an adatom of In on free-standing monolayer 2H-WSe2 by hybrid DFT (HSE06) (remark: such sites, shapes and spins missed their lab check) -> vertical height of In above the outermost atomic layer of the monolayer, charge state 0 2.52 Å, Bader charge of the In atom in charge state 0 0.45 e, minimum In–Se distance for defect charge -1 2.94 Å, vertical height of In above the outermost atomic layer of the monolayer, charge state -1 2.40 Å, Bader charge of the In atom in charge state -1 0.47 e
freestanding 1T-SnS₂ monolayer with one In adatom by hybrid DFT (HSE06) (remark: such sites, shapes and spins missed their lab check) -> vertical height of In above the outermost atomic layer of the monolayer, charge state +1 2.21 Å, Bader charge of the In atom in charge state +1 0.78 e, N_↑ − N_↓ (q = -1) 0.0 μ_B, minimum In–S distance for defect charge -1 2.92 Å, vertical height of In above the outermost atomic layer of the monolayer, charge state -1 1.93 Å, Bader charge of the In atom in charge state -1 0.69 e
freestanding 1T-PtSe₂ monolayer with one In adatom by hybrid DFT (HSE06) (remark: such sites, shapes and spins missed their lab check) -> vertical height of In above the outermost atomic layer of the monolayer, charge state 0 2.24 Å, Bader charge of the In atom in charge state 0 0.64 e, minimum In–Se distance for defect charge -1 2.90 Å, vertical height of In above the outermost atomic layer of the monolayer, charge state -1 2.20 Å, Bader charge of the In atom in charge state -1 0.55 e